r2SCAN run on Na2ZnO2 [P21/c] finished: electron density of states mass = 0.33 m_e, effective density of conduction states at 300 K = 4.8e+18 per cm³, distance to the next conduction band = 2.60 eV, hole mass = 2.9 m_e, hole density of states mass = 3.3 m_e, effective density of valence states at 300 K = 1.5e+20 per cm³
r²SCAN+rVV10 run on monoclinic (C₃H₆O)(Br₂) [C2/c] finished: electron density of states mass = 9.2 m_e, effective density of conduction states at 300 K = 6.9e+20 per cm³, distance to the next conduction band = 0.35 eV, hole mass = 2.2 m_e, hole density of states mass = 5.3 m_e, effective density of valence states at 300 K = 3e+20 per cm³
r2SCAN run on La2MnO2Se2 [P-4m2] finished: electron density of states mass = 1.0 m_e, effective density of conduction states at 300 K = 2.5e+19 per cm³, distance to the next conduction band of its spin = 0.04 eV, hole mass = 2.1 m_e, hole density of states mass = 7.0 m_e, effective density of valence states at 300 K = 4.6e+20 per cm³
r²SCAN+rVV10 run on monoclinic NH₄LuCl₄ [C2/c] finished: electron density of states mass = 7.1 m_e, effective density of conduction states at 300 K = 4.7e+20 per cm³, distance to the next conduction band = 0.01 eV, hole mass = 3.7 m_e, hole density of states mass = 5.0 m_e, effective density of valence states at 300 K = 2.8e+20 per cm³
r²SCAN+rVV10 run on monoclinic Cs₂In₃Cl₅ [C2/m] finished: electron density of states mass = 2.1 m_e, effective density of conduction states at 300 K = 7.6e+19 per cm³, distance to the next conduction band = 1.36 eV, hole mass = 2.0 m_e, hole density of states mass = 3.8 m_e, effective density of valence states at 300 K = 1.9e+20 per cm³
r²SCAN+U run on monoclinic SrMn₂F₆ [C2/m] finished: electron density of states mass = 0.59 m_e, effective density of conduction states at 300 K = 1.1e+19 per cm³, distance to the next conduction band of its spin = 1.70 eV, hole mass = 14 m_e, hole density of states mass = 14 m_e, effective density of valence states at 300 K = 1.4e+21 per cm³
r²SCAN+U run on MgVF6 [C2/m] finished: electron density of states mass = 15 m_e, effective density of conduction states at 300 K = 1.5e+21 per cm³, distance to the next conduction band of its spin = 0.00 eV, distance to the conduction bottom of the other spin = 0.74 eV, hole mass = 25 m_e, hole density of states mass = 18 m_e
r²SCAN+U run on triclinic LiCrV(P₂O₇)₂ [P1] finished: electron density of states mass = 6.5 m_e, effective density of conduction states at 300 K = 4.2e+20 per cm³, distance to the next conduction band of its spin = 0.14 eV, distance to the conduction bottom of the other spin = 0.88 eV, hole mass = 6.9 m_e, hole density of states mass = 6.8 m_e
r²SCAN+U run on rhombohedral K₂Co(OH)₆ [R-3] finished: electron density of states mass = 17 m_e, effective density of conduction states at 300 K = 1.8e+21 per cm³, distance to the next conduction band of its spin = 0.16 eV, hole mass = 48 m_e, hole density of states mass = 32 m_e, effective density of valence states at 300 K = 4.6e+21 per cm³
r2SCAN run on orthorhombic KMgCl₃ finished: electron density of states mass = 0.44 m_e, effective density of conduction states at 300 K = 7.3e+18 per cm³, distance to the next conduction band = 1.25 eV, hole mass = 2.7 m_e, hole density of states mass = 7.0 m_e, effective density of valence states at 300 K = 4.6e+20 per cm³
r2SCAN run on RbKPdH2 [I4mm] finished: electron density of states mass = 1.1 m_e, effective density of conduction states at 300 K = 2.9e+19 per cm³, distance to the next conduction band = 1.55 eV, hole mass = 1.6 m_e, hole density of states mass = 3.6 m_e, effective density of valence states at 300 K = 1.7e+20 per cm³
r2SCAN run on orthorhombic YbReO₃ [Pnma] finished: electron density of states mass = 1.7 m_e, effective density of conduction states at 300 K = 5.7e+19 per cm³, distance to the next conduction band of its spin = 0.12 eV, hole density of states mass = 40 m_e, effective density of valence states at 300 K = 6.4e+21 per cm³, distance to the next valence band of its spin = 0.00 eV
r2SCAN run on wadeite-type K₂Si₄O₉ finished: electron density of states mass = 0.47 m_e, effective density of conduction states at 300 K = 8e+18 per cm³, distance to the next conduction band = 1.75 eV, hole mass = 2.7 m_e, hole density of states mass = 5.6 m_e, effective density of valence states at 300 K = 3.4e+20 per cm³
r²SCAN+rVV10 run on triclinic C₂₁H₃₄O₄SSi [P1] finished: electron density of states mass = 9.7 m_e, effective density of conduction states at 300 K = 7.6e+20 per cm³, distance to the next conduction band = 0.33 eV, hole mass = 6.8 m_e, hole density of states mass = 8.1 m_e, effective density of valence states at 300 K = 5.7e+20 per cm³
r2SCAN run on TaVCo2Sn2 [Pm] finished: electron density of states mass = 0.72 m_e, effective density of conduction states at 300 K = 1.5e+19 per cm³, distance to the next conduction band = 0.05 eV, hole mass = 1.6 m_e, hole density of states mass = 2.8 m_e, effective density of valence states at 300 K = 1.2e+20 per cm³
r2SCAN run on tetragonal TmBi₂O₄I [P4/mmm] finished: electron density of states mass = 0.25 m_e, effective density of conduction states at 300 K = 3.1e+18 per cm³, distance to the next conduction band = 1.74 eV, hole mass = 0.72 m_e, hole density of states mass = 3.3 m_e, effective density of valence states at 300 K = 1.5e+20 per cm³